Computed values

We ran r²SCAN+rVV10 on the reaction Rh(acac)3 → C15H20O6Rh* + H* (by C-H scission; Rh(acac)3 = tris(acetylacetonato)rhodium) at a full inhibitor layer of (dimethylamino)trimethylsilane (bound by SiMe3(NMe2) → SiC5H14N* + ½ H2; 1.9 per nm²), less one molecule per cell, on clean (0001) surface of ruthenium (1.57 nm² supercell) (remark: an unconfirmed saddle) and found that its reacting C-H distance at the transition state is 1.42 Å, its reacting H-Ru distance at the transition state is 1.71 Å and its reacting C-Ru distance at the transition state is 2.28 Å.